Calculated properties

PBEsol on HSE06 geometries predicts that Cu on Al's site in alpha-Al2O3 [R-3c] (charge +1, spin 1/2, about C1 symmetry) has a total spin population on the Al atoms of 0.01 electrons, a total spin population on the Cu atoms of 0.41 electrons and a total spin population on the O atoms of 0.59 electrons.
LC-ωPBE-D3(BJ)/SMD//B3LYP-D4 gives aqueous-phase rupture of the Si–O linkage by HF in SiF3-OAs(OH)2 (a cluster mimicking oxide doped with arsenic) (extra explicit waters: 3, etchant: 1 M, mechanism: associative) (remark: this method missed its lab check; a structure keeps a stray imaginary mode) a Gibbs free energy of the fourth intermediate (adduct) relative to the separated reactants at 25 °C of 10.6 kJ mol⁻¹.
ωB97M-V/SMD//B3LYP-D4 with 12 explicit outer waters predicts that aqueous [MoOF5(OH)]²⁻ (pentagonal bipyramidal, singlet) has a Σq_IAO(outer H2O) of -0.29 e.
one-shot HSE06 on r2SCAN+rVV10 orbitals and geometries gives a freestanding ZrO2 membrane with (101) faces and 6 cation layers, derived from the tetragonal P42/nmc polymorph (indexed to lattice parameters 3.6, 3.6 and 5.2 Å, clean slab, each 45 Å² surface cell containing 1 O vacancy and 2 Gd on second-cation-layer Zr sites) (remark: not checked against measurements) a solution energy relative to bixbyite Gd2O3 and monoclinic ZrO2 of -0.655 eV per Gd.